According to DFT-r2SCAN, HfPdCu [I4mm, no. 107] has a bulk modulus B$_0$ of 163 GPa.
At the PET-OMat-S (machine-learned potential) level, Co$_3$Ni$_3$Pd$_2$ [Pmmm, no. 47] shows an isotropic shear modulus μ (Hill approximation) of 79.36 GPa, a Young's modulus (Voigt–Reuss–Hill average) of 206.6 GPa, a VRH Poisson's ratio of 0.302, a longitudinal acoustic velocity (polycrystalline average) of 5.358 km/s, a S-wave velocity of the polycrystalline material of 2.855 km/s and a Debye characteristic temperature from elastic data of 414.1 K.
According to HISS, VNi$_2$Zn$_3$ [P4/mmm, no. 123] has a theoretical electronic band gap of 0.0 eV.
According to DFT-PBEsol, ScBiO$_4$ [Cmmm, no. 65] (at a pressure of 4 GPa) has a theoretical electronic band gap of 0.4 eV.
At the HSE06+D3 level, SnPt$_2$S$_3$Se$_3$ [P3m1, no. 156] (ε$_{biax}$ = -1.6% in the (0001) plane) shows a theoretical E$_g$ (direct) of 1.667 eV, a hole eff. mass (directional harmonic avg.) of 0.697 m₀, an elastic strain energy of 6.914 meV/atom and a ⟨σ$_∥$⟩ (tension positive) of -3.219 GPa.
At the r²SCAN+rVV10 level, CdSn$_2$O$_2$Br$_2$ [C2/m, no. 12] shows a theoretical electronic band gap of 2.3 eV.
At the DFT-r2SCAN level, PbAs [C2/m] shows a DOS within ~0.4 eV of E$_F$ of 0.189 states/eV per atom.
According to DFT-HSE06, Cd5HgS5Te [P3m1] has a theoretical E$_g$ (direct) of 0.403 eV.
At the r²SCAN-L level, BaMnOsO6 [P312] (-4.5% biaxial strain in the (0001) plane) shows a max. atomic spin moment m$_s$ of 2.671 μ_B.
According to MS0, Cs$_3$Rb$_2$AuSbP [R3m, no. 160] has an average volume per atom of 40 Å^3/atom.
According to SevenNet-0 (machine-learned potential), Nb$_6$WPd [I4/mmm, no. 139] has an isotropic shear modulus μ (Hill approximation) of 16.21 GPa, a Young's modulus (Voigt–Reuss–Hill average) of 47.34 GPa, a single-crystal elastic constant C11 of 230.5 GPa, a single-crystal elastic constant C12 of 182.4 GPa, a single-crystal elastic constant C13 of 184.5 GPa and a single-crystal elastic constant C33 of 236.8 GPa.
At the DFT-HSE06 level, Zn3Cd5Se4Te4 [Cm] shows a theoretical E$_g$ (direct) of 1.061 eV and a median optical transition energy of 5.397 eV.